Task: estimate the ωB97M-V/C-PCM//B3LYP-D4 result for Si–N bond cleavage in the silicon nitride cluster model Si(NH₂)₂(OH)-NHSiH₃ by HF with acetic acid in aqueous solution (associative mechanism, 3 additional explicit waters, preformed etchant complex at 1 mol/L) (remark: this method missed its lab check).
Answer: Gibbs energy ΔG of the 2-fold H-transfer transition state TS4 referenced to the separate reactants at 25 °C 15.9 kJ mol⁻¹, ΔG(INT4) vs. separated reactants (adduct, 25 °C) -62.2 kJ mol⁻¹, ΔG(TS5, Si-N breaking) at 25 °C relative to separated reactants -48.0 kJ mol⁻¹ and ΔG of the product complex vs. separated reactants (25 °C) -82.5 kJ mol⁻¹

Q: What does LC-ωPBE-D3(BJ)/SMD//B3LYP-D4 give for aqueous-phase Si–N bond breaking by H₂SO₄ in silicon nitride modeled by the Si(NH₂)₂(OH)-NHSiH₃ cluster (associative mechanism, 3 additional explicit waters, preformed etchant complex at 1 mol/L) (remark: this method missed its lab check; in ωB97M-V/SMD it lies below a neighboring minimum, so is no barrier from that side)?
A: The Gibbs free energy of the fourth transition state (H transfer) relative to the separated reactants at 25 °C is -81.3 kJ mol⁻¹.

Task: estimate the LC-ωPBE-D3(BJ)/SMD//B3LYP-D4 result for the breaking of the Si-N bond by HF₂⁻(aq) in SiN_x modeled as the cluster Si(NH₂)₂F-NHSiH₃ (with 2 extra explicit water molecules and 1 M etchant, via an associative route) (remark: this method missed its lab check; in ωB97M-V/SMD it lies below a neighboring minimum, so is no barrier from that side).
Answer: Gibbs free energy of the fourth transition state (H transfer) relative to the separated reactants at 25 °C 12.9 kJ mol⁻¹

Q: What does ωB97M-V/C-PCM//B3LYP-D4 give for the hydrolytic scission of the Si–N linkage of Si(OSiH₃)(NH₂)₂-NHSiH₃, a molecular model of silicon oxynitride, facilitated by H₃PO₄ in aqueous medium (with 3 extra explicit water molecules and 1 M etchant, via an associative route) (remark: this method missed its lab check; in ωB97M-V/SMD it lies below a neighboring minimum, so is no barrier from that side)?
A: The Gibbs free energy of the fourth transition state (H transfer) relative to the separated reactants at 25 °C is -29.5 kJ mol⁻¹.

Q: What does ωB97M-V/C-PCM//B3LYP-D4 give for F⁻-mediated splitting of SiF₃-OSi(OSiH₃)₃ (SiO₂ model cluster) at its Si–O bond under aqueous conditions (with 3 extra explicit water molecules and 1 M etchant, via an associative route) (remark: this method missed its lab check)?
A: The Gibbs free energy change at 25 °C on going from the separated reactants to transition state 4 (breaking of the Si-O bond) is -12.5 kJ mol⁻¹ and the ΔG of the product complex vs. separated reactants (25 °C) is -36.6 kJ mol⁻¹.

Task: estimate the r2SCAN-D4/SMD//B3LYP-D4 result for the aqueous cleavage of the Si-N bond of Si(NH2)3-N(SiH3)2 (a cluster model of silicon nitride) by water (helped by H2SO4) (3 further explicit waters, etchant at 1 mol/L, its parts already together, associative path) (remark: this method missed its lab check).
Answer: Gibbs free energy change at 25 °C on going from the separated reactants to transition state 4 (breaking of the Si-N bond) -38.1 kJ mol⁻¹ and ΔG of the product complex vs. separated reactants (25 °C) -137.1 kJ mol⁻¹

Q: What does ωB97M-V/SMD//B3LYP-D4 give for the aqueous cleavage of the Si-N bond of SiF3-NHSiH3 (a cluster model of silicon nitride) by NH2OH (by its O) (with 3 extra explicit water molecules and 1 M etchant, via an associative route) (remark: this method missed its lab check)?
A: The Gibbs free energy of the fourth transition state (H transfer) relative to the separated reactants at 25 °C is 14.4 kJ mol⁻¹, the ΔG(INT4) vs. separated reactants (adduct, 25 °C) is -17.9 kJ mol⁻¹, the ΔG(INT5, adduct) at 25 °C relative to separated reactants is -43.3 kJ mol⁻¹, the free energy of the sixth transition state (Si-N bond breaking) relative to the isolated reactants at 25 °C is -21.7 kJ mol⁻¹ and the ΔG of the product complex vs. separated reactants (25 °C) is -40.0 kJ mol⁻¹.

Task: estimate the LC-ωPBE-D3(BJ)/SMD//B3LYP-D4 result for HF-assisted hydrolysis of the Si–O bond in the SiO₂ cluster model SiF₃-OSiH₃ in aqueous solution (with 3 extra explicit water molecules and 1 M etchant, via an associative route) (remark: this method missed its lab check).
Answer: Gibbs free energy change at 25 °C on going from the separated reactants to transition state 4 (breaking of the Si-O bond) 47.6 kJ mol⁻¹ and ΔG of the product complex vs. separated reactants (25 °C) 25.2 kJ mol⁻¹